DFT results

Sc5IrAu2 (space group Pbam)
functional: r2SCAN
electrons per atom (filled shells, Sc 3d): 1.9
band centre from the Fermi level (filled shells, Sc 3d): -1.95 eV
electrons per atom (filled shells, Ir 5d): 8.1
band centre from the Fermi level (filled shells, Ir 5d): -3.03 eV
electrons per atom (filled shells, Au 5d): 9.5
band centre from the Fermi level (filled shells, Au 5d): -5.23 eV

C30H22Cl6N6Pd (space group P-1)
functional: r2SCAN+rVV10
distance to the next valence band: 0.15 eV